CdI2-type silicon disulfide, scheme: MBD, parts: layers / HSE06+MBD (on r2SCAN+D3's structures) / HSE06+MBD exfoliation energy 12.7 meV/Å^2